Calculated properties

rhombohedral AlV3Nb2 in R-3m, rhombohedral, +2.4% biaxial strain parallel to (11-20); r2SCAN meta-GGA (remark: without LO-TO splitting); ω_max(Γ) 423 1/cm
rhombohedral NbRbO3 in R3m, rhombohedral; SevenNet-l3i5 (machine-learned potential) (remark: without LO-TO splitting); ω_max(Γ) 600 1/cm